| Crystal | Space group | Method | Electron band mass [m0] |
|---|---|---|---|
| chalcopyrite CdSiAs2 | I-42d | GLLB-SC | 0.07 |
| Be1 La2 S1 Sb2 | #187 | r2SCAN+rVV10 | 0.54 |